Computed values

Task: estimate the optB88-vdW//rev-vdW-DF2 result for the reaction Me-amd* → CH3CNCH3* + CH3N* on Si-terminated MnP-type RhSi(011) (axes b < a < c) (Me-amd: N,N'-dimethylacetamidinate) (remark: the same calculation in rev-vdW-DF2 missed its lab check).
Answer: activation barrier from the adsorbed reactant 1.13 eV

Task: estimate the r2SCAN+rVV10//rev-vdW-DF2 result for the reaction BH3* → BH2* + H* on Rh(211) (remark: the same calculation in rev-vdW-DF2 missed its lab check; the slab's lower magnetic state isn't used).
Answer: activation barrier from the adsorbed reactant 0.23 eV and energy of the transition state relative to the gas-phase reactant -2.83 eV